First-principles data

Crystal; Symmetry; System; lab value; Theory; Result
ordered Ga₀.₆In₀.₄; R3̄m, #166; -; -; HSE06; theoretical band gap Eg 0.00 eV
Ir₂W₃Zr₃; Pmm2, #25; -; -; PBEsol; cell volume per atom 17.0 Å³ per atom
ZnCaSrP₂; Cmc2₁, #36; -3% biaxial strain in the (001) plane; -; PBEsol; cell volume per atom 22.0 Å³ per atom
Co₄V₃TiGe₄; Pm, #6; -; -; MACE-MPA-0 (machine-learned potential); cell volume per atom 13.2 Å³ per atom
W₂NbTa₃C₃; P3m1, #156; -; -; r2SCAN; "density of states within about 0.2 eV of the Fermi energy 0.333 states/eV per atom; polycrystalline shear modulus in the Voigt-Reuss-Hill approximation 154.9 GPa; VRH Young's modulus 392.9 GPa; C11 509.4 GPa; C12 152.3 GPa; C13 174.0 GPa"
magnesium phosphide; C2/m, #12; -2.4% biaxial strain in the (001) plane; unstrained Mg3P2 (Ia-3): band gap 1.6 eV (approximate value); GLLB-SC; theoretical band gap Eg 2.84 eV
Hg₃MgS₂Se₂; Fmm2, #42; -; -; PBEsol; "unit-cell edge length a 8.421 Å; unit cell dimension b 8.424 Å; c 11.92 Å; volumetric mass density 6.664 g/cm^3; mean nearest-neighbour distance 2.525 Å"
Cu6S5Se; C222; -; -; PET-OMat-S (machine-learned potential); cell volume per atom 18.1 Å³ per atom
Hg₃ZnMg₂Sr₂Si₄; Cm, #8; Cm order with 50% unlike pairs; -; PBEsol; "volumetric mass density 6.523 g/cm^3; mean nearest-neighbour distance 2.680 Å; unit-cell edge length a 15.22 Å; unit cell dimension b 8.762 Å; c 10.79 Å; β (conventional cell) 134.8 °"
C10H18Br2N4S2Sn; P-1; at 1.5 GPa; -; vdW-DF2; theoretical band gap Eg 3.38 eV
Sn₂PbSe₃; Immm, #71; +2.25% biaxial strain in the (001) plane; -; PET-OMat-S (machine-learned potential); "energy difference ΔE with respect to the unstrained lattice 6.907 meV atom⁻¹; mean in-plane stress σ∥ (positive = tensile) 1.675 GPa"
Al₅CuRh₄; P4/mmm, #123; -; -; PET-OMat-S (machine-learned potential); lowest q = 0 optical phonon frequency ν_opt (minus sign if imaginary) 72.92 cm-1
ordered SnTe₀.₂₅S₁.₇₅; P3m1, #156; -; -; HISS; "theoretical direct band gap 1.771 eV; harmonic average of the effective mass of holes over crystal directions 0.506 m0"
PtSSe; P6₃mc, #186; on the lattice of HfSSe; -; rev-vdW-DF2; C44 3.02 GPa
BAl₂N₂As; P3m1, #156; -; -; vdW-DF2; heat of formation -0.93 eV atom⁻¹
RuNb₃; P4/mmm, #123; -; -; v2-sregTM; theoretical band gap Eg 0.00 eV